First-principles data

| formula | case | theory | remark | result |
|---|---|---|---|---|
| gaseous Co(acnac)2 | acnac: 4-methylamino-3-penten-2-onato | PBE0-D3(BJ) | a ground state's spin is unsure | dipole moment 3.00 D; HOMO energy -5.65 eV; calculated HOMO-LUMO gap 4.98 eV; zero-point energy 805.9 kJ/mol; standard entropy at 298 K 624 J/(mol K); harmonic wavenumber of the strongest infrared band 1572 cm-1 |
| gaseous GaPhCl2 | name: dichloro(phenyl)gallium | ωB97M-V without VV10//ωB97X-D3(BJ) | - | dipole moment 3.44 D |
| gaseous MoCl2Br2 | name: dibromodichloromolybdenum | ωB97M-V without VV10//ωB97X-D3(BJ) | - | dipole moment 0.10 D |
| gaseous SiEtF | name: ethylfluorosilicon | ωB97M-V without VV10//ωB97X-D3(BJ) | - | dipole moment 1.66 D |
| gaseous Mo(CO) | name: carbonylmolybdenum | ωB97M-V without VV10//ωB97X-D3(BJ) | - | dipole moment 4.24 D |
| gaseous Hf(NiPr2)(OMe)3 | - | PBE0-D3(BJ) | - | dipole moment 0.31 D; HOMO energy -5.79 eV; calculated HOMO-LUMO gap 5.55 eV; zero-point energy 834.9 kJ/mol; standard entropy at 298 K 665 J/(mol K); harmonic wavenumber of the strongest infrared band 1226 cm-1 |
| gaseous Os(PF3)5 | - | PBE0-D3(BJ) | - | dipole moment 0.00 D; HOMO energy -7.51 eV; calculated HOMO-LUMO gap 6.70 eV; zero-point energy 144.3 kJ/mol; standard entropy at 298 K 704 J/(mol K); harmonic wavenumber of the strongest infrared band 933 cm-1 |
| gaseous ZnH(OSiMe3) | name: hydrido(trimethylsiloxo)zinc | ωB97M-V without VV10//ωB97X-D3(BJ) | - | dipole moment 0.91 D |
| an isolated pair of neutral Cl and Ga atoms | lowest electronic state found, positive if the Ga end is positive | scalar-relativistic r2SCAN | - | dipole moment (1.1 Å apart) -2.24 D; dipole moment (1.2 Å apart) -2.47 D; dipole moment (1.3 Å apart) -2.49 D; dipole moment (1.4 Å apart) -2.34 D; dipole moment (1.5 Å apart) -2.03 D; dipole moment (1.6 Å apart) -1.60 D |
| gaseous Pt(MeCp)(CH3)2Cl | - | ωB97X-D3(BJ) | - | dipole moment 5.04 D |
| carbon–arsenic neutral-atom pair in isolation | lowest electronic state found, positive if the As end is positive | scalar-relativistic r2SCAN | - | dipole moment (0.125 Å apart) 2.29 D; dipole moment (0.15 Å apart) 1.92 D; dipole moment (0.2 Å apart) 1.07 D; dipole moment (0.25 Å apart) 0.63 D; dipole moment (0.3 Å apart) 0.35 D; dipole moment (0.35 Å apart) -3.07 D |
| gaseous TiCp(NMe2)3 | - | PBE0-D3(BJ) | - | dipole moment 0.30 D; HOMO energy -5.57 eV; calculated HOMO-LUMO gap 4.82 eV; zero-point energy 867.5 kJ/mol; standard entropy at 298 K 587 J/(mol K); harmonic wavenumber of the strongest infrared band 2966 cm-1 |
| gaseous YCp2(SMe) | - | PBE0-D3(BJ) | - | dipole moment 2.77 D; HOMO energy -6.10 eV; calculated HOMO-LUMO gap 4.65 eV; zero-point energy 541.8 kJ/mol; standard entropy at 298 K 505 J/(mol K); harmonic wavenumber of the strongest infrared band 797 cm-1 |
| gaseous InH(OEt) | name: ethoxohydridoindium | ωB97M-V without VV10//ωB97X-D3(BJ) | - | dipole moment 1.70 D |
| argon–zinc neutral-atom pair in isolation | lowest electronic state found, positive if the Zn end is positive | scalar-relativistic r2SCAN | - | dipole moment (1.8 Å apart) -4.18 D; dipole moment (2 Å apart) -3.51 D; dipole moment (2.2 Å apart) -2.77 D; dipole moment (2.4 Å apart) -2.09 D; dipole moment (2.6 Å apart) -1.51 D; dipole moment (2.8 Å apart) -1.06 D |
| argon–yttrium neutral-atom pair in isolation | lowest electronic state found, positive if the Y end is positive | scalar-relativistic r2SCAN | - | dipole moment (0.25 Å apart) 1.91 D; dipole moment (0.3 Å apart) 1.04 D; dipole moment (0.35 Å apart) 0.63 D; dipole moment (0.4 Å apart) -0.37 D; dipole moment (0.45 Å apart) -0.97 D; dipole moment (0.5 Å apart) -0.93 D |
| gaseous Pt(CO)2(PH3) | name: dicarbonyl(phosphine)platinum | ωB97M-V without VV10//ωB97X-D3(BJ) | - | dipole moment 3.16 D |
| gaseous Ge(SiH3)Cl3 | - | PBE0-D3(BJ) | - | dipole moment 3.04 D; HOMO energy -8.70 eV; calculated HOMO-LUMO gap 6.96 eV; zero-point energy 76.6 kJ/mol; standard entropy at 298 K 389 J/(mol K); harmonic wavenumber of the strongest infrared band 842 cm-1 |
| gaseous CaEt2 | - | PBE0-D3(BJ) | - | dipole moment 4.50 D; HOMO energy -4.82 eV; calculated HOMO-LUMO gap 3.41 eV; zero-point energy 323.1 kJ/mol; standard entropy at 298 K 399 J/(mol K); harmonic wavenumber of the strongest infrared band 461 cm-1 |
| gaseous IrHCpCl(CO) | - | ωB97X-D3(BJ) | - | dipole moment 5.84 D |
| gaseous Hf(C6H6NO)2(NMe2)2 (C6H6NO has SMILES Cc1cccc([O-])n1) | from the crystal with space group P-1, 2 formula units per primitive cell, hypothetical packing copied from the Ti analogue | rev-vdW-DF2 | - | dipole moment 3.70 D; mean Hf-O bond length 2.128 Å; mean Hf-N bond length 2.199 Å |
| chlorine–tellurium neutral-atom pair in isolation | lowest electronic state found, positive if the Te end is positive | scalar-relativistic r2SCAN | - | dipole moment (0.25 Å apart) 3.86 D; dipole moment (0.3 Å apart) -0.45 D; dipole moment (0.35 Å apart) 4.04 D; dipole moment (0.4 Å apart) -3.14 D; dipole moment (0.45 Å apart) -2.88 D; dipole moment (0.5 Å apart) -3.32 D |
| gaseous AsF3 | name: arsenic trifluoride | ωB97M-V without VV10//ωB97X-D3(BJ) | - | dipole moment 2.67 D |
| hydrogen–helium neutral-atom pair in isolation | lowest electronic state found, positive if the He end is positive | scalar-relativistic r2SCAN | - | dipole moment (0.25 Å apart) 0.73 D; dipole moment (0.3 Å apart) 1.45 D; dipole moment (0.35 Å apart) 2.55 D; dipole moment (0.4 Å apart) 3.90 D; dipole moment (0.45 Å apart) 4.56 D; dipole moment (0.5 Å apart) 4.41 D |